Computed values

the gas-phase protolysis WO2Cl2 + HN(CH3)2 → WO2(N(CH3)2)Cl + HCl
functional: PW6B95-D3(BJ)//ωB97X-D3(BJ)
remark: the same calculation in ωB97M-V missed its lab check on activation energies
enthalpy of activation at 298 K (singlet pathway, from separated reactants): 40.4 kJ mol⁻¹

amorphous indium gallium zinc oxide with an atomic ratio of In:Ga:Zn = 10:1:1, O atom (bonded to 3 In; 2.93 Å from the defect) at an O vacancy holding one H (charge -1; as H on metal; the missing O was bonded to 2 In and 1 Ga; nearest metals In at 1.6 Å, In at 2.1 Å, Ga at 2.4 Å, Zn at 3.6 Å and In at 3.9 Å)
functional: r2SCAN meta-GGA
remark: such values missed their lab check; a learned potential made the glass; it may ionize in a larger cell; metals trap two of the electrons, and in HSE06 such forms are almost never as stable as charge +1
¹⁷O quadrupolar coupling constant C_Q: 5.73 MHz
EFG asymmetry parameter η: 0.16

polar orthorhombic hafnium oxide [#29], pair made of a tantalum dopant on a hafnium site and a nitrogen dopant on an oxygen site, charge +1, spin 1/2, on the O site with 3 Hf at a mean 2.10 Å, about C1 symmetry, nucleus: Ta with 1 N at 2.00 Å and 6 O at 2.02 to 2.15 Å, part of the defect, 2.0 Å from the atom with the most spin
functional: HSE06 hybrid DFT
remark: the electron may be partly the host's own
atomic spin population (Voronoi partitioning): -0.011 electrons
s-projected spin magnetization within the atom's PAW sphere: -0.020 electrons
d contribution to the site's PAW-sphere spin magnetisation: -0.014 electrons
f-projected spin magnetization within the atom's PAW sphere: 0.005 electrons

amorphous In-Ga oxide (In:Ga = 1:5), Ga atom (with a share of the trapped electrons; neighbours O at 1.91, 1.92 and 1.95 Å; nearest metal In at 2.66 Å; 1.57 Å from the defect) at an O vacancy holding one H (charge -1; as H on metal; the missing O was bonded to 1 In and 2 Ga; nearest metals Ga at 1.6 Å, In at 1.7 Å, Ga at 2.2 Å, Ga at 3.3 Å and In at 3.4 Å)
functional: r²SCAN ΔSCF
remark: not checked against measurements; a learned potential made the glass; metals trap two of the electrons, and in HSE06 such forms are almost never as stable as charge +1; includes a lasting rearrangement of the glass; without the cell's charged background, about 0.2 eV higher per unit of positive charge
gallium 2p core-level binding energy minus its mean value in the film without defects: -0.46 eV

B/TiSi(210) (Si–Ti-terminated surface), axes b < c < a, 1.0 B atoms/nm², most stable site
functional: BEEF-vdW on rescaled rev-vdW-DF2 geometries
remark: the same calculation in rev-vdW-DF2 missed its lab check on pure metals
adsorption energy for BH3(g) + * → B* + 3/2 H2(g) (negative if exothermic): 0.70 eV

amorphous InZnO_x (In/Zn = 1/3), hydroxyl's H at an O vacancy holding two H (charge +2)
functional: HSE06 on r²SCAN geometries
remark: such values missed their lab check, which had only other elements; a learned potential made the glass
average absolute value of C_Q(²H) across 7 sites: 0.249 MHz
lowest absolute value of C_Q(²H) across 7 sites: 0.171 MHz
highest absolute value of C_Q(²H) across 7 sites: 0.297 MHz
²H C_Q magnitude std. dev. (1σ, 7 sites): 0.047 MHz

amorphous InGaZnO4 (cooled at 270 K/ps), O atom (neighbours Zn at 1.92 Å (which has 4 O), In at 2.08 Å (6 O), In at 2.09 Å (5 O)), defect-free, quenched sample 5, rearranged to a lower form, 1 eV broadening, energy scale calibrated to ZnO's measured peak
functional: r²SCAN with a full core hole
remark: such values missed their lab check; a learned potential made the glass
oxygen K-edge XAS onset (0.25 Mb cross-section threshold): 531.43 eV
O K-edge XAS centroid (528–548 eV): 538.05 eV
O K-edge XAS peak position (1st of 2 peaks): 534.2 eV
photon energy of O K-edge absorption peak 2 of 2: 536.4 eV

tetragonal Ru2Al3 [#139], vacancy-mediated migration of osmium, Al-substitutional, in a pair with V_Al, rich limits at Δμi = 0 or zero vacancy formation energy, whichever is reached first, without other compounds
functional: PBEsol on r²SCAN geometries
remark: the same calculation in r2SCAN missed its lab check; an upper bound; diffusion in real samples may be far faster
activation energy for diffusion including vacancy formation in the ruthenium-rich limit: 2.41 eV
activation energy for diffusion including vacancy formation in the aluminum-rich limit: 3.52 eV

an N vacancy near the interface of Al2O3 on Al0.25Ga0.75N(0001), 0.9 Å into the Al0.25Ga0.75N from interface 2, the N face, (000-1), of Al0.25Ga0.75N against Al2O3, at a site bonded to 1 Al + 3 Ga
functional: TASK
remark: one site in one model; shallow levels aren't counted; the defect moves or rebonds away from this site; includes a wider rearrangement of the stack
lowest-energy charge state with the Fermi level at the Al0.25Ga0.75N valence band edge: 3 e
most stable defect charge when the Fermi energy is at the bottom of the Al0.25Ga0.75N conduction band: 0.00 e

A-type lanthanum oxide, pair made of a hydrogen interstitial and a zirconium dopant on a lanthanum site, charge -2, atom: Zr with 5 O at 2.06 to 2.22 Å, part of the defect
functional: PBEsol ΔSCF on r²SCAN geometries
remark: such values missed their lab check, which had only other elements
Zr 3d core-level binding energy shift relative to substitutional Zr on the La site in charge state +1: -1.63 eV

cubic Mo3Si (trimolybdenum silicide) [#223], chromium dopant on a silicon site, chemical potentials bounded by the elemental phases or spontaneous vacancy formation, competing compounds not considered
functional: RPBE on r²SCAN geometries
remark: not checked against measurements
dissolution energy of Cr from bulk Cr (Mo-rich): 0.64 eV
dissolution energy of Cr from bulk Cr (Si-rich): 1.87 eV

wurtzite aluminum nitride [#186], pair made of interstitial nitrogen and a scandium dopant on an aluminum site, charge +1, spin 1, about Cs symmetry, nucleus: N with 1 N at 1.26 Å, 1 Al at 1.83 Å and 1 Sc at 2.14 Å, part of the defect and with the most spin
functional: HSE06 hybrid DFT
principal component of A(¹⁴N) with the smallest absolute value: -13.1 MHz
¹⁴N HFC principal value Aii (second largest in magnitude): 16.2 MHz
principal ¹⁴N hyperfine coupling constant of largest magnitude: 35.4 MHz
part of the ¹⁴N hyperfine constant a_iso due to core-electron spin polarization: -25.0 MHz

Si(100)-(2×1), with one Br on each dimer atom, etch step (*Si)2(*SiBr)SiBr + Cl(g) → (*Si)2SiBrCl + *SiBr• (Cl• breaking the Si-Si dimer bond), 1.18 nm² cell
functional: HSE06-D3(BJ)//r²SCAN+rVV10 with a ωB97M-V cluster correction
remark: r2SCAN+rVV10 missed its lab check on barriers; a barrierless path may exist; semilocal DFT tends to lower or remove radicals' barriers; without the halogen atom's spin-orbit coupling
transition-state energy relative to the separated reactants: 0.23 eV

aqueous reaction HOOCCOOH + Ge(OH)3(OGe(OH)3) → Ge(OH)3(OC(O)(C(O)(OH))) + Ge(OH)4, solutes in molecular (undissociated) form, 1 M in pure water, implicit solvation only
functional: r²SCAN-D4/SMD//B3LYP-D4
remark: checked against only a few measurements
ΔrG(25 °C): 2.7 kJ mol⁻¹

monoclinic Al7BN8 [#8], gadolinium dopant on a boron site, ordered alloy
functional: r2SCAN meta-GGA
remark: may be far off, from a poor partition
Bader charge on Gd for defect charge state q = 0: 1.90 e

α-cristobalite SiO2(101) surface with 4.9 single silanol groups per nm², band of the O-H stretch of weakly hydrogen-bonded OH bonded to Si (the higher in wavenumber of 2 such; 3 modes per cell) at the reacting site before the step O-HfCl3* + Me2NNH2 → O-HfCl2(NHNMe2)* + HCl (earlier: HfCl4 binds at O-H and loses Cl as HCl), cell area 1.6 nm²
functional: r²SCAN+rVV10
remark: not checked against measurements
IR band intensity per simulation cell (electric field along the surface normal): 83 km/mol

SiO2 film on the Si(110) substrate, O atom (bonded to 1 Si at 1.61 Å and 1 As at 1.77 Å with an angle of 150°; bonded to the added As; 1.9 Å into the amorphous SiO2 from the interface) at a Si dangling bond (backed by two O and one Si) with As in place of the Si (charge 0; 1.5 Å into the amorphous SiO2 from the interface) in a stack
functional: PBEsol ΔSCF on HSE06 geometries
remark: atoms' shifts narrowly missed their lab check; one small model of the interface
O 1s core-level shift with respect to the mean binding energy in the interior of a-SiO2 without the defect: -1.25 eV
oxygen 1s chemical shift excluding final-state screening, referred to the average photoemission line inside the amorphous SiO2 film without the defect: -0.06 eV
O 1s binding energy shift arising from final-state effects, relative to the average line inside the amorphous SiO2 in the absence of the defect: -1.19 eV

AlClI2 adsorbed on Al-terminated NiAl(100)
functional: RPBE//rev-vdW-DF2
remark: the same calculation in rev-vdW-DF2 missed its lab check on binding energies; some starts fell apart, so it may be short-lived
harmonic ΔG_ads at 200 °C, 10 Pa: -0.71 eV
harmonic ΔG_ads at 300 °C, 10 Pa: -0.44 eV
harmonic ΔG_ads at 400 °C, 10 Pa: -0.18 eV

γ-InSe:Cd (R3m) with 6.25% of In replaced by Cd (1.1 × 10^21 cm^-3), bulk layered crystal, periodic array of neutral dopants, site beside 3 Se and 1 In (in its layer's lower half, along z), at the undoped r2SCAN+rVV10 lattice, site symmetry 3m
functional: r²SCAN on r²SCAN+rVV10 geometries
remark: not checked against measurements; another form is close in energy, and other methods may prefer it
difference in Fermi level depth in the valence band (with SOC minus without, undoped host, rigid bands, equal hole count): 0.014 eV

c-SrTiO3:Hf (Pm-3m) with Hf_Ti on 12.5% of Ti sites, 2.1×10²¹ cm⁻³, periodic dopants in charge state q = 0, undoped lattice parameters from r2SCAN, w/o SOC
functional: r2SCAN meta-GGA
remark: not checked against measurements; forms that distort the whole host were lower
rms electron–defect scattering matrix element of the dopant multiplied by supercell volume Ω, for q = 0.80 Å⁻¹ at 0.09 eV from the conduction band edge: 82 eV Å³

Zn ad-cluster of 4 atoms on Ir(111), energetically preferred 3D or upright adsorption geometry
functional: r²SCAN+rVV10
shortest intracluster Zn–Zn distance: 2.46 angstrom
min. distance to a surface iridium atom: 2.49 angstrom
Q_Bader of the cluster: 1.08 e
sum of the Hirshfeld spin moments of the cluster atoms: 0.0 μB
adhesion energy of the cluster to the support, without cluster relaxation energy (positive = attractive): 6.56 eV

substitutional Au on the Ti site in amorphous TiB2, mean across local environments, one per site
functional: r2SCAN meta-GGA
remark: a learned potential made the glass
q_Bader(Au): -0.53 e
volume enclosed by the zero-flux surfaces around Au: 18.2 Å^3
Au magnetic moment: 0 μB
NN distance around Au: 2.22 angstrom

amorphous In-Ga-Zn oxide (In:Ga:Zn = 2:3:1), O atom (bonded to 3 Ga; 3.72 Å from the defect) at interstitial H (charge +1; as a hydroxyl; nearest metals Ga at 2.4 Å, Ga at 2.6 Å, In at 2.7 Å, Ga at 2.8 Å and Ga at 3.0 Å)
functional: LAK on r²SCAN geometries
remark: such values missed their lab check; a learned potential made the glass
¹⁷O quadrupolar coupling constant C_Q: 5.18 MHz

Os [P63/mmc], interstitial F, most stable site, F next to 4 Os, F taken from F2 gas
functional: r²SCAN+rVV10 on rescaled r²SCAN geometries
remark: not checked against measurements
solution energy without ZPE correction: 4.92 eV
dissolution energy with r2SCAN zero-point correction: 4.99 eV

amorphous In-Zn oxide (In:Zn = 2:1), O atom (bonded to 1 In and 3 Zn at 2.00 to 2.18 Å), defect-free, quenched sample 8
functional: HSE06 on r²SCAN geometries
remark: such values missed their lab check; a learned potential made the glass
¹⁷O quadrupolar coupling constant C_Q: 2.48 MHz

amorphous indium gallium zinc oxide with an atomic ratio of In:Ga:Zn = 1:1:2, O atom (bonded to 2 Ga and 1 Zn; 3.18 Å from the defect) at an O vacancy (charge +2; the missing O was bonded to 4 Zn; nearest metals Zn at 2.2 Å, Zn at 2.5 Å, Zn at 2.6 Å, Ga at 3.3 Å and Ga at 3.6 Å)
functional: LAK on r²SCAN geometries
remark: such values missed their lab check; a learned potential made the glass
¹⁷O quadrupolar coupling constant C_Q: 5.10 MHz

monoclinic BiSbTe3 [#10], manganese dopant on an antimony site, ordered alloy
functional: DD-RSH-CAM
remark: this charge state isn't settled
nearest-neighbor Mn-Te distance (charge state -1): 2.96 angstrom
off-center displacement of Mn (charge state -1): 0.08 angstrom

amorphous InGaO_x (In/Ga = 2/1), In atom (with a share of the trapped electrons; neighbours O at 2.15, 2.16, 2.21, 2.29 and 2.50 Å; nearest metal In at 3.01 Å; 2.0 Å from the defect) at an O vacancy (charge 0; the missing O was bonded to 3 In and 1 Ga; nearest metals In at 2.0 Å, In at 2.1 Å, In at 2.1 Å, Ga at 2.3 Å and Ga at 4.0 Å)
functional: HSE06 on r²SCAN geometries
remark: such values missed their lab check, which had only other elements; a learned potential made the glass; it may ionize in a larger cell
¹¹⁵In NQCC (C_Q): -174 MHz
EFG asymmetry parameter η: 0.44

the gas-phase abstraction SnCl4 + SiCl3 → SnCl3 + SiCl4
functional: CCSD(T)//ωB97X-D3(BJ)
enthalpy change of the reaction at 298 K: -101.9 kJ mol⁻¹

V_O near the a-SiO2/1L-MoS2 interface, distance to interface 2 = 3.2 Å, in a-SiO2, Si coordination number 2
functional: r²SCAN+rVV10
remark: one site in one model; one charge is only metastable; not converged with the cell's size; the same calculation in HSE06 missed its lab check
thermodynamic charge transition level ε(+2/+1) relative to the valence band maximum of monolayer MoS2: -0.49 eV
thermodynamic charge transition level ε(+2/0) relative to the valence band maximum of monolayer MoS2: -0.79 eV

reaction Si2H6* → 2 SiH3* on Si-terminated MnP-type RhSi(011) (axes b < a < c) precovered with 8.8 Cl per nm², surface cell area 1.58 nm²
functional: RPBE//rev-vdW-DF2
remark: not checked against measurements; an adsorbed state may be short-lived
ΔrE for separately adsorbed species: -0.18 eV

wet-etch step in which HF in water breaks the Si-O bond of the SiO2 cluster model Si(OH)F2-OSiH3, no further explicit solvent waters, etchant at 1 M, associative alternative path, not the lowest located
functional: DLPNO-CCSD(T)/CBS//B3LYP-D4 plus ωB97M-V/SMD solvation
remark: this method missed its lab check
maximum Gibbs energy rise from the reactants or any minimum to a later transition state at 25 °C: 112.3 kJ mol⁻¹